DFT results

La2Si2O7 in the amorphous state, reaction La-O + H2 → La-H + H-O of one molecule with one La-O bond, representative La–O bond of 2.53 Å, attacked La 8-coordinated by O, leaving O bonded to 4 La at 93°, 103° and 111° to the bond, pristine glass before the molecule arrives
functional: r2SCAN+rVV10
remark: a learned potential made the glass
Bader charge on La at the site of attack: 2.23 e
QTAIM charge of the leaving O atom: -1.33 e

amorphous La2O3, reaction La-O + H2O → La-OH + H-O of one molecule with one La-O bond, at one 2.39 Å bond picked for a low product, with the attacked La bonded to 6 O, and the leaving O to 3 La at angles of 105° and 106° to the bond, before the molecule comes
functional: r2SCAN+rVV10
remark: a learned potential made the glass
Bader charge on La at the site of attack: 2.10 e
QTAIM charge of the leaving O atom: -1.36 e